## amorphous Zr2Al2O7, reaction Zr-O + HCl → Zr-Cl + H-O of one molecule with one Zr-O bond, at one 2.17 Å bond picked for a low transition state and for a low product, with the attacked Zr bonded to 7 O, and the leaving O to 1 Al and 2 Zr at angles of 99° and 138° to the bond, in the product
r2SCAN+rVV10 results
remark: a learned potential made the glass; other bonds change too; the molecule falls apart with no barrier; the attacked bond doesn't fully break
Bader charge of the attacked Zr: 2.66 e
Bader charge of the leaving O: -1.39 e
Bader charge of the molecule's Cl: -0.80 e
Bader charge of the transferred H: 0.60 e